Calculated properties

fluorine substituting for oxygen in amorphous indium gallium zinc oxide (In:Ga:Zn = 2:1:2), at an O site originally bonded to Ga at 1.90 Å, Zn at 2.05 Å, Zn at 2.05 Å, Zn at 2.05 Å | HISS (remark: a learned potential made the glass; not checked against measurements; one site in one model) | Fermi level, counted upwards from the conduction band minimum, at which the ion takes two electrons and parts into a neutral O vacancy and a distant ion (charge +1) 0.52 eV
F_O in a-InGaZnO4, at an O site originally bonded to Zn at 1.92 Å, Zn at 1.95 Å, In at 2.09 Å, Zn at 2.22 Å | HSE06 (relaxed in HSE06) (remark: a learned potential made the glass; not checked against measurements; one site in one model) | Fermi level, counted upwards from the conduction band minimum, at which the ion takes two electrons and parts into a neutral O vacancy and a distant ion (charge +1) 0.40 eV
Cl on O's site in amorphous In-Ga-Zn oxide (In:Ga:Zn = 1:3:2), at an O site originally bonded to Ga at 1.82 Å, Ga at 1.88 Å, Zn at 1.94 Å | DD-PBE0 (remark: a learned potential made the glass; not checked against measurements; one site in one model) | Fermi level, counted upwards from the conduction band minimum, at which the ion takes two electrons and parts into a neutral O vacancy and a distant ion (charge +1) -0.37 eV
chlorine substituting for oxygen in amorphous indium zinc oxide with In:Zn = 1:3, at an O site originally bonded to Zn at 2.02 Å, In at 2.11 Å, In at 2.11 Å, In at 2.45 Å | HSE06 (relaxed in HSE06) (remark: a learned potential made the glass; not checked against measurements; one site in one model) | Fermi level, counted upwards from the conduction band minimum, at which the ion takes two electrons and parts into a neutral O vacancy and a distant ion (charge +1) 0.69 eV
fluorine substituting for oxygen in amorphous indium gallium zinc oxide (In:Ga:Zn = 4:2:3), at an O site originally bonded to Ga at 1.83 Å, Zn at 2.03 Å, In at 2.18 Å | r²SCAN (remark: a learned potential made the glass; not checked against measurements; one site in one model) | Fermi level, counted upwards from the conduction band minimum, at which the ion takes two electrons and parts into a neutral O vacancy and a distant ion (charge +1) 0.92 eV
chlorine substituting for oxygen in amorphous indium gallium oxide with In:Ga = 3:1, at an O site originally bonded to Ga at 1.81 Å, Ga at 1.99 Å, In at 2.10 Å | DD-PBE0 (remark: a learned potential made the glass; not checked against measurements; one site in one model) | Fermi level, counted upwards from the conduction band minimum, at which the ion takes two electrons and parts into a neutral O vacancy and a distant ion (charge +1) 0.22 eV
chlorine substituting for oxygen in amorphous indium gallium zinc oxide (In:Ga:Zn = 5:1:6), at an O site originally bonded to Ga at 1.84 Å, In at 2.06 Å, In at 2.16 Å | HISS (remark: a learned potential made the glass; not checked against measurements; one site in one model; a lower form exists) | Fermi level, counted upwards from the conduction band minimum, at which the ion takes two electrons and parts into a neutral O vacancy and a distant ion (charge +1) -0.25 eV